Simulation summary

| compound | space group | theory | result | measured |
|---|---|---|---|---|
| AlGe2As | I-42d | r2SCAN+rVV10 | D_calc 4.38 g/cm³; energy above the lowest-energy combination of other phases 295 meV atom⁻¹; cohesive energy per atom 3.74 eV atom⁻¹ | - |
| triclinic V₂OF₅ | P1, #1 | r2SCAN | D_calc 3.53 g/cm³; energy above the lowest-energy combination of other phases -2 meV atom⁻¹; cohesive energy per atom 5.23 eV atom⁻¹ | - |
| monoclinic Zr₂Fe₃Ni₄ | C2/m, #12 | r2SCAN+rVV10 | D_calc 8.21 g/cm³; energy above the lowest-energy combination of other phases 57 meV atom⁻¹; cohesive energy per atom 5.39 eV atom⁻¹; DOS at the Fermi level 0.73 per eV per atom | - |
| Fe7Al | Im-3m | r2SCAN | D_calc 7.28 g/cm³; energy above the lowest-energy combination of other phases 6 meV atom⁻¹; cohesive energy per atom 4.63 eV atom⁻¹; DOS at the Fermi level 0.37 per eV per atom | - |
| D022 TaAl3 | I4/mmm | r2SCAN | D_calc 6.95 g/cm³; energy above the lowest-energy combination of other phases -119 meV atom⁻¹; cohesive energy per atom 5.05 eV atom⁻¹; DOS at the Fermi level 0.16 per eV per atom | density = 6.889 g/cm³ (X-ray), cohesive energy = 4.79 eV per atom (DO22, derived from heat of formation) |
| type-I clathrate Ba₄Si₂₃ | - | r2SCAN | D_calc 3.58 g/cm³; energy above the lowest-energy combination of other phases 71 meV atom⁻¹; cohesive energy per atom 4.41 eV atom⁻¹; DOS at the Fermi level 0.58 per eV per atom | - |
| monoclinic CsGaSe₃ | P2₁/c, #14 | r2SCAN+rVV10 | D_calc 4.60 g/cm³; energy above the lowest-energy combination of other phases 5 meV atom⁻¹; cohesive energy per atom 3.32 eV atom⁻¹ | - |
| orthorhombic Ti₂Sn₃ | Cmce, #64 | r2SCAN | D_calc 7.17 g/cm³; energy above the lowest-energy combination of other phases -12 meV atom⁻¹; cohesive energy per atom 4.13 eV atom⁻¹; DOS at the Fermi level 0.39 per eV per atom | - |
| orthorhombic Mg₃WN₄ | Pmn2₁, #31 | r2SCAN | D_calc 5.05 g/cm³; energy above the lowest-energy combination of other phases -153 meV atom⁻¹; cohesive energy per atom 5.11 eV atom⁻¹ | - |
| Ca3Cu4Sn4 | Immm | r2SCAN | D_calc 5.99 g/cm³; energy above the lowest-energy combination of other phases 39 meV atom⁻¹; cohesive energy per atom 3.56 eV atom⁻¹; DOS at the Fermi level 0.46 per eV per atom | - |
| orthorhombic VW₄O₁₂ | Fmm2, #42 | r2SCAN+U | D_calc 7.79 g/cm³; energy above the lowest-energy combination of other phases 97 meV atom⁻¹; DOS at the Fermi level 0.08 per eV per atom | - |
| hexagonal CaMg₂Cu₉ | P6₃/mmc, #194 | r2SCAN | D_calc 6.38 g/cm³; energy above the lowest-energy combination of other phases -3 meV atom⁻¹; cohesive energy per atom 3.50 eV atom⁻¹; DOS at the Fermi level 0.32 per eV per atom | - |